Y3Al5S12 (yttrium aluminum sulfide) (#230) (at T = 600 K) was studied in r2SCAN meta-GGA, where its frequency below which phonons contribute 50% of κ_L in 100 nm grains equals 48 cm^-1 and its frequency below which phonons contribute 90% of κ_L in 100 nm grains equals 213 cm^-1.

Within r2SCAN+rVV10, KNdTe4 (potassium neodymium telluride) (#125) is found to have a smallest tellurium–tellurium separation d_min of 2.79 angstrom, a minimum neodymium–tellurium bond distance d_min of 3.27 angstrom and a minimum potassium–tellurium bond distance d_min of 3.61 angstrom.